Calculated properties

At the RPBE level, Ti migration by the vacancy mechanism in Mo (Im-3m) (path: the lowest for long-range travel, on Mo's site, paired with a vacancy of Mo) shows a migration energy barrier of 1.31 eV. At the r2SCAN level, migration of the silicon interstitial in TiAlN2 (I41/amd) (an ordered alloy) (remark: not checked against measurements; a lower, disordered structure isn't counted) shows an energy barrier for migration parallel to [100] of 1.38 eV, a 3D migration barrier of 1.42 eV and a solution energy at the highest saddle point, relative to bulk Si of 10.91 eV. At the PBEsol level, the Al adatom on Al/Ti-terminated L10 TiAl(101) (ideal cut) (remark: the same calculation in r2SCAN missed its lab check on pure metals' adatoms; may include the magnetism of the slab's underside; uses lower magnetic states in which it wasn't relaxed) shows an E_m∥, migration barrier in the [010] direction of 0.02 eV, a sum of formation and migration energies for diffusion along [010], stoichiometric composition at 300 °C of 1.12 eV, a diffusion barrier E_m perpendicular to [010] of 0.20 eV and a Q_⊥ (E_f + E_m) for diffusion perpendicular to [010], stoichiometric crystal at 300 °C of 1.31 eV. At the RPBE level, diffusion of the Rh self-interstitial along the coincidence interface of RhAl(110) with O-terminated α-quartz SiO2(0001) (matched at 10:6 surface cells, rotated by 0°, SiO2 strained by 0.9% and -1.1%) (remark: the same calculation in r2SCAN missed its lab check; an idealized interface; metastable, as the host can rebuild around the defect; not relaxed in its magnetic state) shows a barrier height for diffusive migration along [1-10] of 2.04 eV, a migration barrier along the easiest direction, referenced to bulk of 1.56 eV and a migration barrier in the easiest direction minus the bulk's, plus the segregation energy of -3.94 eV. According to PBEsol on r2SCAN geometries, vacancy-mediated migration of titanium in CuAl2 (I4/mcm) (on Al's site, paired with a vacancy of Al) (remark: not checked against measurements; activation energies built on it missed their lab check) has a migration barrier within the (110) plane of 1.39 eV, an E_m (3D), upper bound of 2.67 eV and an E_saddle,max (solute hops) − E_min (solute–vacancy pair) of 1.32 eV. At the PBEsol level, diffusion of the N self-interstitial along the (11-22) twin boundary in WC-type TaN (remark: not checked against measurements) shows a barrier height for diffusive migration along [1-100] of 1.76 eV, a barrier height for diffusive migration along [11-2-3] of 0.34 eV, a migration barrier along the easiest direction, referenced to bulk of -1.88 eV and a migration barrier in the easiest direction minus the bulk's, plus the segregation energy of -7.18 eV. According to PBEsol, vacancy-mediated palladium diffusion on the copper sublattice in Cu (path: the lowest for long-range travel) has a migration energy barrier of 0.98 eV. According to PBEsol on r2SCAN geometries, Al migration by the interstitial mechanism in W2N (I41/amd) (remark: not checked against measurements; the host's order may not be its lowest; a lower, wholly distorted structure isn't counted) has a 3D migration barrier of 1.05 eV, a solution energy at the highest saddle point, relative to bulk Al of 7.44 eV, a relative energy of the true interstitial configuration, referenced to the most stable configuration with the atom on a host site of 0.07 eV and a migration barrier for purely interstitial diffusion, without occupying a host lattice site of 0.98 eV.